Computed values

VRuB4 in Pmmn / DFT-r2SCAN / calculated density 6.20 g/cc / E_compound − E_competing phases 132 meV/atom / energy of cohesion 6.37 eV/atom / electronic density of states at the Fermi level N(EF) 0.31 per eV per atom